compound; case; theory; remark; trap energy E_T − E_V for the 0/-1 transition, with respect to the a-In3GaZn2O8 valence band [eV]; trap energy E_T − E_V for the -1/-2 transition, with respect to the a-In3GaZn2O8 valence band [eV]
missing In atom with H added, near the boundary of amorphous HfO2 on amorphous In3GaZn2O8; a-In3GaZn2O8 side of interface 1, d = 3.2 Å; TASK; "one site in one model; a metastable level in HSE06; the glass itself may hold the carrier; the same calculation in HSE06 missed its lab check"; 0.52; 0.17